* Ba25TiF54 (P1): r2SCAN magnetic moment 0.00 μB per atom
* cubic LiMgCu4 (No. 216): PBEsol magnetic moment 0.00 μB per atom
* O3-sodium cobalt oxide (No. 166): HSE06 magnetic moment 0.00 μB per atom
* triclinic Ni24Pt7AuGe30SiB (No. 1): r2SCAN magnetic moment 0.00 μB per atom
* tetragonal RbIn31 (No. 139): r2SCAN magnetic moment 0.00 μB per atom
* Hf2TiO6 (P-1): r2SCAN magnetic moment 0.00 μB per atom
* hexagonal Ba3FeN3 (No. 176): r2SCAN magnetic moment 0.00 μB per atom
* orthorhombic Ba6N (No. 62): r²SCAN+D3 (remark: the magnetic order is undecided) magnetic moment 0.15 μB per atom
* tetragonal MgZnHfS4 (No. 91): r²SCAN+rVV10 magnetic moment 0.00 μB per atom
* Fe5As2Te2 (C2/m): r2SCAN magnetic moment 1.52 μB per atom
* orthorhombic YTiO2N (No. 19): r2SCAN magnetic moment 0.00 μB per atom
* NaAl(CO3)(OH)2 (Imma): r2SCAN magnetic moment 0.00 μB per atom
* hexagonal Ba3O2(O2) (No. 186): r2SCAN magnetic moment 0.00 μB per atom
* orthorhombic TiSn2O6 (No. 60): r²SCAN+rVV10 magnetic moment 0.00 μB per atom
* orthorhombic Pd2GeP (No. 26): r2SCAN magnetic moment 0.00 μB per atom
* rhombohedral caesium metaborate (No. 167): r²SCAN+rVV10 magnetic moment 0.00 μB per atom
* tetragonal Nb4N5 (No. 119): r2SCAN magnetic moment 0.00 μB per atom
* monoclinic Ba2Zr5N8 (No. 8): r2SCAN magnetic moment 0.00 μB per atom
* cubic lutetium monoxide (No. 225): r2SCAN magnetic moment 0.00 μB per atom
* tetragonal MgCuGaSn3As6 (No. 111): r²SCAN+rVV10 magnetic moment 0.00 μB per atom
* Na2Ba4Ca3MgB6N12 (Cm): r2SCAN magnetic moment 0.00 μB per atom
* post-perovskite CaPtO3: r²SCAN+rVV10 magnetic moment 0.00 μB per atom
* monoclinic LaYI2Cl4 (No. 5): HSE06 magnetic moment 0.00 μB per atom
* tetragonal Pt3In5 (No. 87): r2SCAN magnetic moment 0.00 μB per atom
* Ga2Ti49O25 (P3m1): r2SCAN magnetic moment 0.00 μB per atom
* LuAlO3 (P63cm): r2SCAN magnetic moment 0.00 μB per atom
* orthorhombic NbPdSi (No. 62): r²SCAN+rVV10 magnetic moment 0.00 μB per atom
* tetragonal Ti4Au4C3 (No. 123): r2SCAN (remark: the magnetic order is undecided) magnetic moment 0.07 μB per atom
* BaSnAs2 (I4/mcm): r²SCANh magnetic moment 0.00 μB per atom
* orthorhombic KSi25P5 (No. 44): r²SCAN+rVV10 magnetic moment 0.00 μB per atom
* Pt3Hg2Se (I4/mmm): r2SCAN magnetic moment 0.00 μB per atom
* cubic Ti3WN4 (No. 217): r2SCAN magnetic moment 0.00 μB per atom